First-principles data

1. amorphous Al2O3 surface with an F coverage of 7.2 nm⁻², reaction Al(Me2amd)* + F* + H(Me2amd)(g) → Al(Me2amd)2* + HF(g) (Me2amd = N,N'-dimethylacetamidinate) at a top Al atom (originally bonded to 2 O and 2 F), periodic surface cell, 1.11 nm² in area: r²SCAN+rVV10 (remark: not checked against measurements; crowded by its periodic images; one patch of a glass that a learned potential made; the surface is metastable, as it has a lower form) energy of reaction for ligand uptake 0.57 eV
2. initially bare NiAl(110), after adsorbing 4.3 S per nm², reaction 1/2 S2(g) → S(surface), 0.92 nm² cell: RPBE//r²SCAN+rVV10 (remark: r2SCAN+rVV10 missed its lab check) ΔEr averaged over coverage from 0 to this value -1.95 eV, mean energy change of the reaction on going from 1.1 nm⁻² to this coverage -1.93 eV